Calculated properties

According to r2SCAN+rVV10, Cs₆BaI₈ (cesium barium iodide) (R-3) has an avg. Bader vol. (Cs) of 40.3 Å³, an avg. Bader vol. (Ba) of 29.1 Å³ and an avg. Bader vol. (I) of 58.7 Å³.

According to r2SCAN+rVV10, C₆H₆Cl₂N₄O₂ (P-1) has a N 2p electron count per atom (filled states) of 3.7, a band center ε_2p − E_VBM of occupied N states of -3.85 eV, a Cl 3p electron count per atom (filled states) of 5.0 and a band center ε_3p − E_VBM of occupied Cl states of -2.75 eV.

According to r²SCAN, the Y-Ni-Pd-In compound Y₃Ni₂PdIn₃ (P-62m) has an unsigned quadrupole coupling constant (QCC) of In of 132 MHz and a highest NQR transition frequency for In of 21.7 MHz.

At the r²SCAN level, Mg₂CoH₄ (magnesium cobalt hydride) (Cmcm) shows a magnetic moment of 0.00 μB/atom.

According to r²SCAN, the Cu-Ag compound Cu₃Ag (C2/m) has a C_abs/V of a small sphere in water (400–700 nm) of 30 μm²/μm³ and a C_abs/V of a small sphere in water (700–1350 nm) of 1.0 μm²/μm³.

According to r²SCAN, the La-Mg-Ag compound La₃MgAg₂ (P4/mmm) has a formation enthalpy of -0.21 eV per atom.

At the r²SCAN level, the Pd-Cu-Ag compound Pd₃Cu₂Ag (P4/mmm) shows an average net Bader charge per Pd atom of -0.22 e, an average net Bader charge per Cu atom of 0.26 e and an average net Bader charge per Ag atom of 0.12 e.

According to r2SCAN+U, Ni₂PdF₆ (nickel palladium fluoride) (P-31m) has a valence-band hole effective mass within the ab plane of 5.0 m0 and a c-axis hole mass mh,c of 2.8 m0.

According to r2SCAN+rVV10, CsBaNbS₄ (cesium barium niobium sulfide) (P2₁/m) has a bulk modulus B0 of 12 GPa.

According to r²SCAN, Ca₂Rh₃As₂ (calcium rhodium arsenide) (C2/m) has an ε2 at 0.5 eV excluding the intraband (Drude) term of 60, an ε2 at 0.75 eV excluding the intraband (Drude) term of 45, an ε2 at 1 eV excluding the intraband (Drude) term of 27, an ε2 at 1.25 eV excluding the intraband (Drude) term of 21, an ε2 at 1.5 eV excluding the intraband (Drude) term of 20 and an ε2 at 2 eV excluding the intraband (Drude) term of 13.

According to r2SCAN+rVV10, Cs₂PS₅ (P-1) has an average net Bader charge per Cs atom of 0.83 e, an average net Bader charge per P atom of 1.65 e and an average net Bader charge per S atom of -0.66 e.

At the HSE level, K4In3RuO8 (R-3m) shows a size of the largest magnetic moment inside any ruthenium atomic sphere of 0.69 μ_B.